DFT results

melt-quenched amorphous Si0.814N0.186:H (30 at.% H, 2.088 g/cm3) by r2SCAN+rVV10 (remark: a learned potential made the glass) => vibrational specific heat (harmonic, T = 100 K) 0.300 kJ/(kg K), vibrational specific heat (harmonic, T = 150 K) 0.477 kJ/(kg K), vibrational specific heat (harmonic, T = 200 K) 0.626 kJ/(kg K), vibrational specific heat (harmonic, T = 250 K) 0.745 kJ/(kg K), vibrational specific heat (harmonic, T = 300 K) 0.839 kJ/(kg K), vibrational specific heat (harmonic, T = 400 K) 0.970 kJ/(kg K)
amorphous Fe78P12B10 by r2SCAN (remark: a learned potential made the glass) => vibrational specific heat (harmonic, T = 500 K) 0.491 kJ/(kg K), vibrational specific heat (harmonic, T = 600 K) 0.498 kJ/(kg K)